r2SCAN on r2SCAN+rVV10 geometries run on hydroxylated α-Al2O3(0001) surface with 15.3 bridging OH groups per nm², C atom (bonded to 3 H and C; one of 5 alike) of intact adsorbed Nb(OEt)5, coverage 0.73 × 10¹⁴ cm⁻² finished: Bader charge of C (ground state) = 0.03 e, Bader charge of C (with the core hole, counting its charge) = -1.10 e, adsorbate's gain of Bader electrons with the core hole (which overstates the charge transfer) = 0.08, range of the initial-state C 1s shifts over the like atoms (highest less lowest) = 0.28 eV
r2SCAN on r2SCAN+rVV10 geometries run on α-cristobalite SiO2(101) with 2.4 OSiMe3 and 2.4 OH per nm², surface C atom (bonded to 3 H, and to Si of the adsorbate; 2.0 Å below the adsorbate-free surface's top heavy atom) beside reacted SiF2 (turned into CH3F2Si (with CH3 from the slab, on Si)), coverage 0.61 per nm² (remark: one of several forms of this termination; other products may be lower) finished: Bader charge of C (ground state) = -0.79 e, Bader charge of C (with the core hole, counting its charge) = -1.46 e
r2SCAN on r2SCAN+rVV10 geometries run on bare diamond(100), with symmetric dimers (2×1), surface C atom (bonded to H and 3 C; 0.1 Å above the adsorbate-free surface's top heavy atom) beside reacted acetic acid (split into C2H3O2 (on C) and H (on C)), coverage 0.99 per nm² (remark: other products may be lower) finished: Bader charge of C (ground state) = 0.00 e, Bader charge of C (with the core hole, counting its charge) = -0.99 e
DFT (r2SCAN) run on 4H-carborundum, Mg-for-Si substitution complexed with a S-for-C substitution, 4H, q = 0, Si site with 4 C at 1.88–1.89 Å and C site with 4 Si at 1.89 Å finished: Bader charge of C (mean over 3 atoms 2.4 Å from the defect's centre) = -2.75 e, Bader charge of Si (mean over 3 atoms 2.8 Å from the defect's centre) = 2.71 e, Bader charge of C (mean over 4 atoms 3.3 Å from the defect's centre) = -2.73 e, Bader charge of Si (mean over 3 atoms 3.7 Å from the defect's centre) = 2.73 e, Bader charge of C (one atom 3.8 Å from the defect's centre) = -2.73 e, Bader charge of C (one atom 4.2 Å from the defect's centre) = -2.73 e
r2SCAN on r2SCAN+rVV10 geometries run on p(2×2) asymmetric-dimer reconstruction of clean Ge(100), C atom (bonded to 2 C and O) of intact adsorbed hexafluoroacetylacetone (enol), coverage 0.78 × 10¹⁴ cm⁻² (remark: less sure, as electrons probably drifted into a level that the hole pulls down) finished: Bader charge of C (with the core hole, counting its charge) = -0.58 e, adsorbate's gain of Bader electrons with the core hole (which overstates the charge transfer) = 0.36
r2SCAN on r2SCAN+rVV10 geometries run on clean (111) surface of copper, C atom (bonded to 2 C, and to 3 Cu of the surface; one of 2 alike) of intact adsorbed 3-hexyne, coverage 0.67 × 10¹⁴ cm⁻² finished: Bader charge of C (ground state) = -0.39 e, Bader charge of C (with the core hole, counting its charge) = -1.23 e, adsorbate's gain of Bader electrons with the core hole (which overstates the charge transfer) = 0.95
r2SCAN on r2SCAN+rVV10 geometries run on F-terminated Si(111) (one F per top-layer Si atom), C atom (bonded to H, N and C; one of 2 alike) of intact adsorbed pyridine, coverage 0.87 × 10¹⁴ cm⁻² (remark: an idealized termination; less sure, as electrons probably drifted into a level that the hole pulls down) finished: Bader charge of C (with the core hole, counting its charge) = -0.70 e, adsorbate's gain of Bader electrons with the core hole (which overstates the charge transfer) = 0.32
r2SCAN on r2SCAN+rVV10 geometries run on clean (-111)-oriented monoclinic ZrO2 surface, C atom (in C12H29N3Ta; bonded to 3 H and C; C-C 1.53 Å) of reacted Ta(NtBu)(NEt2)3 (split into C12H29N3Ta (on O and Zr) and C4H10N (on Zr)), coverage 0.56 × 10¹⁴ cm⁻² (remark: other products may be lower) finished: Bader charge of C (ground state) = -0.01 e, Bader charge of C (with the core hole, counting its charge) = -1.08 e, adsorbate's gain of Bader electrons with the core hole (which overstates the charge transfer) = 0.15
r2SCAN on r2SCAN+rVV10 geometries run on bare Ir(111), C atom (bonded to 3 H and C) of intact adsorbed HNEtMe, coverage 0.98 per nm² finished: Bader charge of C (ground state) = -0.06 e, Bader charge of C (with the core hole, counting its charge) = -1.12 e, adsorbate's gain of Bader electrons with the core hole (which overstates the charge transfer) = 0.35
r2SCAN on r2SCAN+rVV10 geometries run on hydroxylated (001) face of anatase-phase TiO2 bearing 4.7 terminal OH groups per square nanometer, C atom (in C8H19O3Ti; bonded to 3 H and C; one of 6 alike) of the adsorbed product of the step O-Ti(OtBu)3* + H2O → O-Ti(OH)(OtBu)2* + tBuOH (earlier: Ti(OtBu)4 binds at O-H and loses OtBu as tBuOH), coverage 0.78 × 10¹⁴ cm⁻² (remark: the real surface's full reconstruction is left out; the product may have lower forms) finished: Bader charge of C (ground state) = -0.05 e, Bader charge of C (with the core hole, counting its charge) = -1.12 e, adsorbate's gain of Bader electrons with the core hole (which overstates the charge transfer) = 0.15, range of the initial-state C 1s shifts over the like atoms (highest less lowest) = 0.30 eV